Computed values

formula; space group; system; theory; remark; result
cubic aluminum monophosphide; -; Ru replacing Al, q = +1, defect density 1×10²⁰ cm⁻³, without phonon-carrier scattering; r2SCAN + T-matrix and Boltzmann transport; "this method missed its lab check on dopants that give free carriers; the defect's scattering is probably a little low"; lattice thermal conductivity at 300 K (with only the defect's force-constant change) 88.6 W/(m K)
bare Pt(111) substrate; -; ordered monolayer of the amine C6H7N (R-NH2 → RNH2*, R = phenyl), molecules packed at 4.28 per nm², 2 to a cell; rev-vdW-DF2; "not checked against measurements; not every molecule is bonded to the surface"; "reaction energy per molecule (from the uncoated surface and the gas, negative if favourable) -1.19 eV; reaction energy per area (from the uncoated surface and the gas, negative if favourable) -5.1 eV/nm²"
hydroxylated monoclinic HfO2(001), with 7.6 bridging OH per nm²; -; reaction O-H* + SiH3(NiPr2) → O-SiH3* + HNiPr2 (first ligand exchange), lateral cell size 1.06 nm²; rev-vdW-DF2//r2SCAN+rVV10; "r2SCAN+rVV10 missed its lab check on barriers; other bonds change too"; "activation barrier (from an intermediate) 0.32 eV; transition-state energy (relative to the separated reactants) -0.80 eV; reverse barrier (from the adsorbed products) 0.58 eV; overall barrier (largest rise from any state to a later one, desorption included) 0.65 eV"
bare silicon (001) surface with a 2×1 reconstruction; -; band of the O-H stretch of OH bonded to Ge (one mode per cell) at the reacting site after the step H2O(g) → OH* + H* (at neighbouring atoms of two dimers in one row (bare Ge and bare Ge)), A_cell = 2.4 nm²; rev-vdW-DF2; "not checked against measurements; the product may have lower forms"; infrared intensity (per cell, field normal to the surface) 2.5 km/mol
the reaction H2* → 2 H* on Ni/Si-terminated NiSi(111) precovered with 1.9 (EtCp) per nm²; -; 1.54 nm² cell; optB88-vdW//rev-vdW-DF2; not checked against measurements; reaction energy (each species adsorbed separately) -1.12 eV
reactant complex (RC) for the abstraction ZrCl4(g) + GeH3(g) → ZrCl3(g) + GeH3Cl(g); -; spin doublet; ωB97X-D3(BJ); -; "Zr-Cl distance (bond that the reaction breaks) 2.33 Å; Zr-Cl Mayer bond order (bond that the reaction breaks) 1.08; Ge-Cl distance (bond that the reaction forms) 3.36 Å; Ge-Cl Mayer bond order (bond that the reaction forms) 0.03"
reaction Zr(CH3O)(MeCp)* → Zr(CH3O)* + (MeCp)* on Si-terminated ZrSi2(021) (axes c < a < b); -; -; rev-vdW-DF2; "close to its periodic image, so may depend on the cell's size; the barrier may be too low, as DFT didn't follow the whole path; a much lower path may exist"; "Zr-C distance in the transition state (breaking bond) 3.60 Å; magnitude of the transition state's imaginary frequency (rigid slab) 35 cm-1; net Bader charge on the adsorbate in the transition state 0.59 e; zero-point correction to the forward barrier -0.07 eV"
P21/c monoclinic Hf0.5Zr0.5O2 in which N occupies 3.12% and F occupies 3.12% of the anion sites; -; unstressed, disorder represented by a single Hf16Zr16O60N2F2 quasirandom cell; r²SCAN; not checked against measurements; energy relative to the polar Pca21 phase -62.3 meV per formula unit
amorphous InGaZnO_x (In/Ga/Zn molar ratio 2/1/1); -; "O atom (neighbours In at 2.07 Å (which has 5 O), In at 2.23 Å (6 O), In at 2.27 Å (6 O), In at 2.39 Å (5 O); 2.26 Å from the defect) at an O vacancy (charge +2; the missing O was bonded to 3 In and 1 Ga; nearest metals In at 2.2 Å, In at 2.3 Å, Ga at 2.4 Å, In at 2.5 Å and In at 3.3 Å)"; r2SCAN with half a core hole; "such values missed their lab check; a learned potential made the glass"; "shift of the onset of the O K-edge absorption (relative to the same atom without the defect) 0.05 eV; shift of the centroid of the O K-edge absorption (relative to the same atom without the defect) -0.60 eV"
MFM capacitor at 0 V (ferroelectric: tetragonal P4mm PbTiO3 (001), both electrodes: Au (001)); -; N = 17 cation planes, TiO2-ended film, epitaxially strained fcc Au electrodes, abrupt interfaces, one polar domain; LDA on r2SCAN+rVV10 geometries; "the same calculation in r2SCAN+rVV10 missed its lab check; the electrode is strained by up to 5.7%; sensitive to the k-mesh; a band edge is near the Fermi level in r2SCAN+rVV10, so carriers may spill into the film; includes any change in the interface's bonding"; change in the electron barrier on polarization switching (pointing away from the electrode minus toward it) 0.82 eV
amorphous In-Ga-O with In:Ga = 2:1; -; O atom (bonded to 3 In and 1 Ga at 1.89 to 2.48 Å), defect-free quenched configuration #6; HSE06 on r2SCAN geometries; "such values missed their lab check; a learned potential made the glass"; quadrupole coupling C_Q of ¹⁷O -3.45 MHz
α-cristobalite SiO2(101) with 4.9 single silanols per nm²; -; band of the torsion of OH bonded to Zr (one mode per cell) at the reacting site before the step Zr-O-H* + HfCl4 → Zr-O-HfCl3* + HCl (earlier: ZrCl4 binds at O-H and loses Cl as HCl, then H2O replaces the grafted group's Cl with OH, releasing HCl (three times)), 1.6 nm² cell; PBEsol; "not checked against measurements; less sure, as it couples to atoms that were held; rough, from few k-points"; infrared intensity (per cell, summed over both in-plane directions) 15 km/mol
the reaction Ru(cymene)(chd)* → Ru(chd)* + cymene* on Ru(10-15) precovered with 11.8 H per nm²; -; 1.69 nm² cell, chd: 1,3-cyclohexadiene, cymene: p-cymene; harmonic transition-state theory on r2SCAN+rVV10//rev-vdW-DF2; "the same calculation in rev-vdW-DF2 missed its lab check on clean surfaces' barriers; the barrier may be far too high, as the path may not begin at the reactant's lowest pose; the barrier may be far too high, as the top wasn't joined to the reactant; no saddle, as the path falls straight to the products; may be too fast, as any rise to the separated fragments isn't counted"; log10 of the reaction probability per collision from the gas (300 °C, if the layer doesn't block it) 0.0
single Sc atom on freestanding pristine monolayer GaSe; -; -; RPBE on r2SCAN+rVV10 geometries; "the same calculation in r2SCAN+rVV10 missed its lab check; may not be converged"; energy relative to the free atom (at the transition state for passing through) -0.98 eV
an extra Re atom in amorphous Ru46W28N26; -; relaxed from the largest voids, mean over sites; r²SCAN; "this method missed its lab check; a learned potential made the glass; an estimate, as the glass settled further at some sites; single hops understate the barrier to diffusion"; solution energy at the easiest hop's saddle (against bulk Re) 2.48 eV
rs-AlN with 4.17 cation% B and 4.17 cation% Gd; -; unstressed, disorder represented by a single Al44B2Gd2N48 quasirandom cell; HSE06 on r2SCAN+rVV10 geometries; "this method missed its lab check; 4f levels left out"; theoretical band gap (counting any defect levels) 4.6 eV
wurtzite GaN; P63mc; Cd on Ga's site next to interstitial F, charge -1, spin 1/2, about C1 symmetry, nucleus: Ga with 4 N at 1.94 to 1.96 Å, 1.96 Å from the atom with the most spin; r2SCAN on HSE06 geometries; -; "quadrupole coupling eQVzz/h of ⁶⁹Ga 15.7 MHz; net spin on the atom (in its Voronoi cell) -0.007 electrons"
amorphous Ga-Zn-O with Ga:Zn = 1:2; -; "Ga atom (neighbours O at 1.84, 1.86 and 1.91 Å; H at 1.58 Å; nearest metal Zn at 2.96 Å; 1.58 Å from the defect) at an O vacancy holding one H (charge +1; as H on metal; the missing O was bonded to 1 Ga and 3 Zn; nearest metals Ga at 1.7 Å, Zn at 2.2 Å, Zn at 2.3 Å, Zn at 2.6 Å and Zn at 3.4 Å)"; r²SCAN; "not checked against measurements; a learned potential made the glass; without the cell's charged background, about 0.2 eV higher per unit of positive charge; with the core hole its sign may differ"; "initial-state Ga 1s binding-energy shift (relative to its element's mean in the defect-free film) 0.23 eV; initial-state Ga 1s binding-energy shift (relative to the same atom without the defect) 0.28 eV"
low-density a-InGaZnO4 model with ρ = 4.75 g·cm⁻³; -; O atom (neighbours Zn at 2.08 Å (which has 4 O), In at 2.08 Å (5 O), In at 2.12 Å (4 O), Ga at 2.12 Å (5 O)), pristine, quenched model 6, 1 eV broadening, energies calibrated against the measured ZnO peak; r2SCAN with half a core hole; "not checked against measurements; a learned potential made the glass"; "peak cross-section of the O K-edge absorption (1st of 3 peaks) 0.99 Mb; peak cross-section of the O K-edge absorption (2nd of 3 peaks) 0.92 Mb; peak cross-section of the O K-edge absorption (3rd of 3 peaks) 0.43 Mb"
Hf_Si point defect near the HfO2/Si(001) interface; -; 2.7 Å into the Si from interface 2, the lower (001) face of Si against HfO2, at a site bonded to 4 Si, Fermi level at the VBM of Si, against hcp Hf and Si; HSE06; "one site in one model; not converged with the cell's size; a hybrid's energy for a metal is a doubtful reference; not checked against measurements"; "formation energy (charge +1) 2.13 eV; formation energy (charge 0) 2.06 eV"
homogeneous gas-phase protolytic reaction between SiFI3 and HI producing SiI4 and HF; -; -; CCSD(T)//ωB97X-D3(BJ); "the same calculation in ωB97M-V missed its lab check on activation energies; its basis overbinds saddles with such heavy atoms, so the barrier is probably too low"; activation enthalpy at 298 K (from separated reactants, singlet path) 189.8 kJ/mol
cubic Y2O3; Ia-3; Ca on Y's site next to Ca on Y's site, charge -1, spin 1/2, on the Y site with 6 O at a mean 2.28 Å and the Y site with 6 O at a mean 2.28 Å, about C1 symmetry, nucleus: O with 2 Y at 2.29 to 2.32 Å and 2 Ca at 2.49 to 2.63 Å, with the most spin; HSE06; this charge is never the stable one; net p spin on the atom (in its PAW sphere) 0.663 electrons
adsorbed CH3NH2 → adsorbed CH3NH + adsorbed H on η2-CuAl(001) with Al/Cu termination, lattice axes labelled so that b < c < a; -; -; r2SCAN+rVV10//rev-vdW-DF2; not checked against measurements; reaction energy (each species adsorbed separately) -0.06 eV
the gas-phase dissociative electron attachment e⁻ + Al(allyl)3 → Al(allyl)2 + allyl⁻; -; -; CCSD(T)//ωB97X-D3(BJ); not checked against measurements; thermochemical threshold energy at 0 K 2.31 eV
clean rutile TiO2(110); -; "surface Ti atom (bonded to 5 O, and to O of the adsorbate; 1.2 Å below the adsorbate-free surface's top heavy atom; one of 2 alike) beside reacted acetylacetone (enol) (split into C5H7O2 (on Ti) and H (on O)), coverage = 0.87/nm2"; PBEsol ΔSCF on r2SCAN+rVV10 geometries; "its calibration, in a metal, may not carry over; other products may be lower; less sure, as electrons probably drifted into a level that the hole pulls down; less sure for a transition metal in a compound"; core-level Ti 2p3/2 binding energy (from the vacuum level of the adsorbate-free surface, calibrated to one measured line) 463.47 eV
gas-phase dissociative electron attachment e⁻ + Se(NH2)(NHtBu) → Se(NHtBu)⁻ + NH2; -; -; PBE0-D3(BJ)//ωB97X-D3(BJ); not checked against measurements; thermochemical threshold energy at 0 K 0.88 eV
tetragonal (P42/nmc) Hf0.5Zr0.5O2 with Sc on 9.38% of the cation sites and V on 9.38% of the cation sites; -; stress-free, one quasi-random Hf13Zr13Sc3V3O64 cell; r2SCAN+rVV10; "not checked against measurements; the tetragonal cell is distorted, and is tetragonal only on average"; mean optical permittivity 5.08
NiAl; Pm-3m; free-standing 1.92 nm diameter [111] nanowire, 122 atoms per repeat, as Al61Ni61; r²SCAN; not checked against measurements; "excess energy over the bulk crystal (0 K) 0.302 eV/atom; excess energy per nominal surface area (0 K) 1.98 J/m²"
amorphous In-Ga-O with In:Ga = 1:5; -; O atom (bonded to 3 Ga at 1.83 to 1.98 Å), defect-free quenched configuration #3; HSE06 on r2SCAN geometries; "such values missed their lab check; a learned potential made the glass"; quadrupole coupling C_Q of ¹⁷O 4.90 MHz
the reaction Hf(MeCp)N* → Hf(MeCp)* + N* on Hf/N-terminated HfN(100); -; -; harmonic transition-state theory on optB88-vdW//rev-vdW-DF2; "the same calculation in rev-vdW-DF2 missed its lab check on barriers; the saddle has no imaginary mode on a rigid slab"; "log10 of the forward rate constant in s⁻¹ (200 °C) -15.8; log10 of the forward rate constant in s⁻¹ (300 °C) -10.9; log10 of the forward rate constant in s⁻¹ (400 °C) -7.4; log10 of the backward rate constant in s⁻¹ (300 °C, per site at unit coverages) 10.7"
added oxygen atom in amorphous ZrB2; -; single periodic cell, highest barrier point of the easiest cell-spanning diffusion path, surrounded by B at 1.43 Å, Zr at 2.06 Å, Zr at 2.08 Å, static energies without ZPE; PBEsol on rescaled r2SCAN geometries; "not checked against measurements; for H in metallic glasses such barriers are mostly above the measured ones; a learned potential made the glass"; "activation energy of permeation (per atom, from triplet O2 gas) -1.58 eV; activation energy of diffusion 2.44 eV"
amorphous InGaZnO_x (In/Ga/Zn molar ratio 1/2/1); -; O atom (neighbours Ga at 1.85 Å (which has 5 O), Ga at 1.87 Å (5 O), In at 2.11 Å (6 O)), pristine, quenched model 7, 1 eV broadening, energies calibrated against the measured ZnO peak; r2SCAN with half a core hole; "such values missed their lab check; a learned potential made the glass"; "onset of the O K-edge absorption (where the cross-section reaches 0.25 Mb) 532.80 eV; centroid of the O K-edge absorption (over 528 to 548 eV) 539.48 eV; peak energy of the O K-edge absorption (1st of 3 peaks) 534.6 eV; peak energy of the O K-edge absorption (2nd of 3 peaks) 538.6 eV; peak energy of the O K-edge absorption (3rd of 3 peaks) 540.7 eV"